DFT results

* CuAuCs2Se2 in C2/m: PET-OMAD-S (machine-learned potential) ΔH_f -0.7 eV per atom
* filled beta-Mn-type Pt2Mo3N, (001) surface, 6.8 Å film: HISS (remark: doubtful: it includes the strain energy of another functional's geometry) surface energy σ 3.0 J/m^2
* V2ZnMg2O8 in C2/m: r2SCAN incompressibility 128 GPa
* SnSi5C2Ge4 in P1, neutral missing C atom (next to 3 Si and 1 Sn), 24-atom cell: r2SCAN DOS near E_F (about ±0.4 eV) 0.182 states/eV per atom
* rhombohedral molybdenum diboride, Al at the Mo position, 1 in 8: PBEsol DOS near E_F (about ±0.4 eV) 0.231 states/eV per atom
* CuGePS in R3m: PBEsol minimum optical phonon frequency ω_min at the Γ point (imaginary modes negative) 71.91 1/cm
* diarsenic trioxide, nanosheet: HSE12 calculated widest band gap in the vicinity of the Fermi level 5.471 eV, calculated electronic gap between occupied and empty levels 5.471 eV
* AlBrI2 in Cm, neutral missing Br atom, 36-atom cell: HSE06+D3 calculated widest band gap in the vicinity of the Fermi level 1.873 eV, calculated electronic gap between occupied and empty levels 1.873 eV, total spin magnetic moment of the cell 1 Bohr magnetons, highest spin moment of any atom 0.228 Bohr magnetons
* Mg5CaAs4 in P-3m1, (11-20) surface, 4.3 Å film: PBEsol+D3(BJ) IP 4.6 eV
* CuBC4N4 in P-43m, Al substituting for N, 1 in 16: PBEsol+SOC total spin magnetic moment of the cell 2 Bohr magnetons, highest spin moment of any atom 0.753 Bohr magnetons, maximum absolute m_orb over all atomic sites 0.002 Bohr magnetons
* Th2NSbO, (100) thin film, about 10 Å thick, with Hf for the outermost Th: r2SCAN E_vac − E_F 3.6 eV
* ordered Sr0.2Ca0.8S in C2/m: PBEsol polycrystalline shear wave velocity 3.695 km s⁻¹, θ_D from the mean sound velocity 427.1 K